{"compound": "CoRuSi2", "space_group": "P4mm", "system": "pressurized to 9 GPa", "method": "GGA-PBE", "atomic volume [A^3/atom]": 11.9}
{"compound": "calcium ferrite", "space_group": "Cmcm", "method": "SevenNet-0 (machine-learned potential)", "atomic volume [A^3/atom]": 11.1}